DFT results

Pca2₁ ZrO$_2$ with 6.25% Lu on cation sites, compensated by vacancies on 1.56% of O sites ((111) epitaxial film, biaxial strain of -2%, alloy modelled by one Zr$_{30}$Lu$_2$O$_{63}$ SQS, spatially uniform switching via a tetragonal structure) was studied in GGA-PBEsol (remark: not checked against measurements), where its energy of the switched state referenced to the as-built state, dopants staying on the same sites equals 8.0 meV per formula unit and its ferroelectric polarization P$_s$ along c, half of the total reversal 2P_s equals 52.2 μC/cm2.
polar orthorhombic (Pca21) HfO2 with Sc on 6.25% of the cation sites and Mo on 3.12% of the cation sites (stress-free, one quasi-random Hf29Sc2MoO64 cell, uniform polarization reversal with the polar and spacer layers swapping roles) was studied in DFT-LDA (remark: not checked against measurements), where its energy of the switched state referenced to the as-built state, dopants staying on the same sites equals 1.3 meV per formula unit and its ferroelectric polarization P$_s$ along c, half of the total reversal 2P_s equals 56.9 μC/cm2.
Pca2₁ ZrO$_2$ with 12.5% Sc on cation sites, compensated by vacancies on 3.12% of O sites ((001) epitaxial film, biaxial strain of +2%, alloy modelled by one Zr$_{28}$Sc$_4$O$_{62}$ SQS, spatially uniform switching via a tetragonal structure) was studied in GGA-PBEsol (remark: not checked against measurements; the polar phase is strongly distorted; the tetragonal structure is distorted), where its energy of the switched state referenced to the as-built state, dopants staying on the same sites equals 3.6 meV per formula unit and its ferroelectric polarization P$_s$ along c, half of the total reversal 2P_s equals 35.9 μC/cm2.
Y/V co-substituted Pca2₁ ZrO$_2$ (Y on 6.25% of cation sites, V on 6.25% of cation sites) (zero stress, one Zr$_{28}$Y$_2$V$_2$O$_{64}$ SQS supercell, coherent switching path through the t-phase) was studied in GGA-PBEsol (remark: not checked against measurements), where its energy of the switched state referenced to the as-built state, dopants staying on the same sites equals -3.6 meV per formula unit and its ferroelectric polarization P$_s$ along c, half of the total reversal 2P_s equals 43.9 μC/cm2.
Within GGA-PBEsol, polar orthorhombic (Pca21) HfO$_2$ with Sn on 6.25% of the cation sites (Hf$_{30}$Sn$_2$O$_{64}$ SQS (one configuration), (111) film strained biaxially by -2%, collective polarization reversal with role reversal of polar and spacer layers) (remark: not checked against measurements) is found to have an energy of the switched state referenced to the as-built state, dopants staying on the same sites of 0.0 meV per formula unit and a ferroelectric polarization P$_s$ along c, half of the total reversal 2P_s of 57.4 μC/cm2.
Within r2SCAN+rVV10, Sc- and H-doped o-Hf$_{0.5}$Zr$_{0.5}$O$_2$ (Pca2₁), Sc on 3.12% of cation sites and H on 1.56% of anion sites (stress-free, one SQS (Zr$_{16}$Hf$_{15}$ScO$_{63}$H), homogeneous switching, polar layers become spacers and spacers become polar) (remark: not checked against measurements) is found to have an energy of the switched state referenced to the as-built state, dopants staying on the same sites of 9.4 meV per formula unit and a ferroelectric polarization P$_s$ along c, half of the total reversal 2P_s of 52.9 μC/cm2.
Pca2₁ HfO$_2$ with 6.25% Sc on cation sites, compensated by vacancies on 1.56% of O sites ((001) epitaxial film, biaxial strain of +3%, alloy modelled by one Hf$_{30}$Sc$_2$O$_{63}$ SQS, spatially uniform switching via a tetragonal structure) was studied in DFT-LDA (remark: not checked against measurements; the tetragonal structure is no minimum here, so the path may pass by others), where its energy of the switched state referenced to the as-built state, dopants staying on the same sites equals 5.9 meV per formula unit and its ferroelectric polarization P$_s$ along c, half of the total reversal 2P_s equals 43.9 μC/cm2.
Sc/V co-substituted Pca2₁ ZrO$_2$ (Sc on 6.25% of cation sites, V on 6.25% of cation sites) (zero stress, one Zr$_{28}$Sc$_2$V$_2$O$_{64}$ SQS supercell, coherent switching path through the t-phase) was studied in r2SCAN+rVV10 (remark: not checked against measurements), where its energy of the switched state referenced to the as-built state, dopants staying on the same sites equals 0.5 meV per formula unit and its ferroelectric polarization P$_s$ along c, half of the total reversal 2P_s equals 41.9 μC/cm2.
Within r2SCAN+rVV10, La/Nb co-substituted Pca2₁ HfO$_2$ (La on 6.25% of cation sites, Nb on 6.25% of cation sites) ((001) epitaxial film, biaxial strain of +2%, alloy modelled by one Hf$_{28}$La$_2$Nb$_2$O$_{64}$ SQS, spatially uniform switching via a tetragonal structure) (remark: not checked against measurements; the tetragonal structure is distorted) is found to have an energy of the switched state referenced to the as-built state, dopants staying on the same sites of -5.5 meV per formula unit and a ferroelectric polarization P$_s$ along c, half of the total reversal 2P_s of 43.4 μC/cm2.
polar orthorhombic (Pca21) Hf0.5Zr0.5O2 with Ge on 6.25% of the cation sites and Ti on 6.25% of the cation sites (stress-free, one quasi-random Hf14Zr14Ge2Ti2O64 cell, uniform polarization reversal with the polar and spacer layers swapping roles) was studied in DFT-LDA (remark: not checked against measurements), where its energy of the switched state referenced to the as-built state, dopants staying on the same sites equals 0.9 meV per formula unit and its ferroelectric polarization P$_s$ along c, half of the total reversal 2P_s equals 46.9 μC/cm2.
O-deficient orthorhombic Pca2_1 ZrO$_2$ with uncompensated vacancies on 3.12% of the O sites ((001) film, in-plane strain -2% (biaxial), Zr$_{32}$O$_{62}$ cell, uniform P → −P with polar and spacer layers swapped) was studied in DFT-LDA (remark: not checked against measurements; an electronic state is unsure), where its energy of the switched state referenced to the as-built state, dopants staying on the same sites equals 6.6 meV per formula unit and its ferroelectric polarization P$_s$ along c, half of the total reversal 2P_s equals 63.0 μC/cm2.